harmonic transition-state theory on rev-vdW-DF2 predicts that N2H4(ads) → NH2NH(ads) + H(ads) on Mo(321) at an I precoverage of 6.3 nm⁻² (simulation cell of 1.11 nm² in the surface plane) (remark: this method missed its lab check on clean surfaces' barriers; the barrier may be too high, as the path starts above the reactants' lowest state; any barrier to entering the layer is left out) has a log10 of the reaction probability per collision from the gas (300 °C, if the layer doesn't block it) of 0.0.
harmonic transition-state theory on RPBE//rev-vdW-DF2 predicts that the loss of one H atom from adsorbed RhH(PF3)4 to the Rh(111) surface, leaving Rh(PF3)4* and H*, at a CO precoverage of 5.7 per nm² (simulation cell of 1.57 nm² in the surface plane) (remark: any barrier to entering the layer is left out; may be too fast, as any rise to the separated fragments isn't counted) has a log10 of the reaction probability per collision from the gas (300 °C, if the layer doesn't block it) of -29.7.
harmonic transition-state theory on optB88-vdW//rev-vdW-DF2 predicts that the reaction Si3H8* → SiH3SiHSiH3* + H* on Si-terminated C54-TiSi2(111) precovered with 8.8 Br per nm² (1.36 nm² cell) (remark: the same calculation in rev-vdW-DF2 missed its lab check on clean surfaces' barriers; the layer has a lower arrangement that the search missed; the surface itself rearranges; counts from the reactant's rearranged layer; the top may be too high, as its layer is in a higher form than the reactant's; the search may have missed a lower arrangement of the layer; may include a further rebuilding of the surface; the layer is metastable) has a log10 of the reaction probability per collision from the gas (300 °C, if the layer doesn't block it) of -19.8.
harmonic transition-state theory on rev-vdW-DF2 predicts that the reaction HI* → H* + I* on Ru(0001) precovered with 1.3 hfac per nm² (1.59 nm² cell, hfac: hexafluoroacetylacetonate) (remark: this method missed its lab check on clean surfaces' barriers; any barrier to entering the layer is left out; the saddle is mainly another motion than the bond's breaking) has a log10 of the reaction probability per collision from the gas (300 °C, if the layer doesn't block it) of 0.0.
harmonic transition-state theory on optB88-vdW//rev-vdW-DF2 gives H loss from adsorbed CH3CH2OH to give CH3CHOH* and H* on Ir(111) after preadsorption of 1.9 C5H5 per nm² (simulation cell of 1.61 nm² in the surface plane) (remark: the same calculation in rev-vdW-DF2 missed its lab check on clean surfaces' barriers; the layer has a lower arrangement that the search missed; any barrier to entering the layer is left out) a log10 of the reaction probability per collision from the gas (300 °C, if the layer doesn't block it) of -3.3.
harmonic transition-state theory on RPBE//rev-vdW-DF2 gives the reaction IrCl(CO)3* → Ir(CO)3* + Cl* on Si-terminated IrSi(011) (axes b < a < c) precovered with 7.6 CH3 per nm² (simulation cell of 1.57 nm² in the surface plane) (remark: the saddle has no imaginary mode on a rigid slab; the surface itself rearranges; the layer rearranges into a higher form than its reference, and a lower one may exist; may be too fast, as any rise to the separated fragments isn't counted) a log10 of the reaction probability per collision from the gas (300 °C, if the layer doesn't block it) of -38.8.